| Compound | Symmetry | System | Method | Surface energy [J/m²] | measured |
|---|---|---|---|---|---|
| Mg2InSbN4 | Pmn21 | (010) surface, ending in Mg2N2 over InSbN | r²SCAN | 1.22 | - |
| tetragonal IrTi2(110) surface | #139 | top layer IrTi2, then IrTi2 | r²SCAN | 2.30 | - |
| tetragonal Pd2BaSb2(101) surface | #139 | top layer half a layer of Ba, then Pd | r2SCAN+rVV10 | 0.89 | - |
| tetragonal Pd5Sc4Ca(101) surface | #123 | top layer Sc, then Pd | r²SCAN | 1.58 | - |
| hexagonal GaZnY(10-12) surface | #194 | top layer ZnGa, then 2 Y | r²SCAN | 1.14 | - |
| tetragonal Rh4Mg4Ca5(100) surface | #87 | top layer half a layer of Ca, then Rh | r²SCAN | 0.91 | - |
| y-Y2Si2O7(12-1) surface | - | top layer 2 O, then 2 O and O | r²SCAN | 1.08 | - |
| orthorhombic CuBi2KS4(100) surface | #36 | top layer CuBi2KS4, then CuBi2KS4 | r²SCAN | 0.44 | - |
| monoclinic RbVO2(SeO4)·3H2O(10-1) surface | #4 | top layer half a layer of Rb2O2, then H | r²SCAN | 0.28 | - |
| orthorhombic Sn2SrO3(010) surface | #54 | top layer 2 Sn, then 3 O | r2SCAN+rVV10 | 0.08 | - |
| tetragonal Ir5CrMg2B2(110) surface | #127 | top layer half a layer of Cr, then MgIr2 | r²SCAN | 2.21 | - |
| monoclinic HfO2 | P21/c | (001) surface, ending in O over O and Hf | r²SCAN | 1.77 | - |
| Ge | P43212 | (001) surface, ending in half a plane of Ge over Ge, Ge, Ge and Ge | r²SCAN | 1.01 | Ge (Fd-3m): surface energy 1.06 J/m² ({111} implied) |
| orthorhombic LaYO3 | Pnma | (001) surface, ending in 2 O over O | r²SCAN | 1.20 | - |
| Ag3CuO2 | R-3m | (10-11) surface, ending in half a plane of Ag over O | r²SCAN | 0.69 | - |
| orthorhombic BiAgK2(100) surface | #63 | top layer K, then AgBi | r2SCAN+rVV10 | 0.30 | - |
| monoclinic In4HgTe2Se(001) surface | #10 | top layer half a layer of HgTe, then 2 In | r2SCAN+rVV10 | 0.55 | - |
| rhombohedral RhGaO3(10-14) surface | #148 | top layer O, then 2 O | r²SCAN | 1.84 | - |
| hexagonal AlAuMg2(10-11) surface | #194 | top layer Mg, then MgAl | r²SCAN | 1.03 | - |
| trigonal Sn3Ba9N2(10-10) surface | #164 | top layer half a layer of BaSn, then 2 Ba | r²SCAN | 0.48 | - |
| rhombohedral Sc4N3(01-12) surface | #166 | top layer half a layer of Sc, then half a layer of N, half a layer of Sc and N | r²SCAN | 1.93 | - |
| rhombohedral Al2Ti5C3(10-11) surface | #166 | top layer half a layer of Ti, then Al, Ti and Ti | r²SCAN | 2.98 | - |
| orthorhombic CrRb2O4(001) surface | #62 | top layer Rb, then 2 O | r²SCAN | 0.24 | - |
| LiCaGaN2 | P21/c | (010) surface, ending in LiN over CaGaN | r²SCAN | 1.48 | - |
| tetragonal Au2Zr(001) surface | #139 | top layer Au, then Zr | r²SCAN | 1.67 | - |
| hexagonal Fe2Se3O9(11-22) surface | #176 | top layer O (out of SeO), then 2 O (out of 3 O), SeO, 2 Fe (out of Fe2SeO), SeO (out of Fe2SeO), O (out of 3 O), Se (out of SeO) and O | r2SCAN+U | 0.33 | - |
| trigonal WSeS(0001) surface | #164 | top layer S, then W | r2SCAN+rVV10 | 0.19 | - |
| MnP-type PtGe(101) surface | - | top layer Ge, then Ge and 2 Pt | r²SCAN | 1.16 | - |
| tetragonal ZrHf4C4(110) surface | #87 | top layer half a layer of Zr, then HfC | r²SCAN | 2.60 | - |
| Zn5SeS4 | I-4m2 | (1110) surface, ending in Zn5SeS4 over Zn5SeS4 | r²SCAN | 0.51 | - |
| Ba2MgAl2As4 | C2/m | (100) surface, ending in As over Al | r2SCAN+rVV10 | 0.84 | - |
| tetragonal CoZr2(211) surface | #140 | top layer Co, then Zr | r²SCAN | 1.86 | - |